Computed values

Within r²SCAN, MnFe [P-6m2] is found to have a lowest optical phonon frequency at Γ (imaginary shown as negative) of 204.7 cm-1.
CePdGa6 [P4/mmm] (-3% equibiaxial strain in (100)) was studied in GGA-PBEsol, where its strain energy equals 16.04 meV atom⁻¹ and its half-trace of the in-plane stress tensor (compression negative) equals -5.082 GPa.
Within rev-vdW-DF2, Ga2B2N3As [P-6m2] is found to have an electron band mass of 0.18 m_0.
Within SevenNet-l3i5 (machine-learned potential), ZrTiS4 [P21/m] is found to have a volume per atom of 19.4 A^3/atom.